First-principles data

| compound | space group | case | method | remark | result |
|---|---|---|---|---|---|
| CoNi₂Cu₃Sn₆ | #156 | fixed CoAu₂Cu₃Sn₆ cell | PBEsol | - | density of states within about 0.4 eV of the Fermi level 0.575 states/eV per atom |
| Pb₂ZrTiN₄ | #99 | fixed Ba₂ZrTiN₄ cell | M05-2X | - | calculated smallest direct gap 3.453 eV |
| MgCd₂Zn₂O₅ | #119 | under biaxial strain of -0.8% in the (001) plane | r2SCAN | - | lattice constant a 3.318 Å; lattice constant c 24.48 Å; density 5.667 g/cm³; mean distance to the nearest neighbour 2.023 Å; shortest distance from Cd to its first shell of neighbours 2.194 Å; longest distance from Cd to its first shell of neighbours 2.197 Å |
| ZrSnS₂Se₂ | - | atomically thin sheet, both in-plane lattice constants changed by +0.5% | SevenNet-0 (machine-learned potential) | - | energy relative to the unstrained cell 0.350 meV/atom; mean in-plane stress, positive in tension 0.271 N/m |
| PbCrF₆ | #225 | - | SCAN | - | density of states within about 0.2 eV of the Fermi level 1.008 states/eV per atom; spin polarisation near the Fermi level 100 %; largest spin moment on one atom 1.989 μB |
| PdPtSi | P4/nmm | - | PBEsol | - | density of states within about 0.2 eV of the Fermi level 0.281 states/eV per atom |
| In₄Al₃P₅As₂ | #160 | +2% uniaxial deformation along [112̄0] | r2SCAN | - | energy relative to the unstrained cell 2.996 meV/atom; uniaxial stress, positive in tension 1.978 GPa |
| TiSe₅ | #63 | pressure: 0.5 GPa | r2SCAN+D3(BJ) | - | lattice constant a 3.554 Å; lattice constant b 13.26 Å; lattice constant c 12.09 Å; density 5.162 g/cm³; mean distance to the nearest neighbour 2.489 Å; shortest distance from Se to its first shell of neighbours 2.331 Å |
| C₄H₂₀B₄Cl₂N₂O₆ | #2 | pressure: 3 GPa | rev-vdW-DF2 | doubtful | electron effective mass 8.42 electron masses |
| L12 PtNi₃ | - | under biaxial strain of +2% in the (111) plane | MACE-MPA-0 (machine-learned potential) | - | energy relative to the unstrained cell 11.58 meV/atom; mean in-plane stress, positive in tension 7.219 GPa |
| Ti₃S₅Se | #156 | - | r2SCAN+D3(BJ) | - | density 3.619 g/cm³; mean distance to the nearest neighbour 2.447 Å; lattice constant a 3.355 Å; lattice constant c 18.02 Å; mean distance from the Ti site to its 6 nearest neighbours 2.457 Å |
| HfSn4S4Se6 | P3m1 | - | r2SCAN+D3(BJ) | - | volume 24.8 Å³ per atom |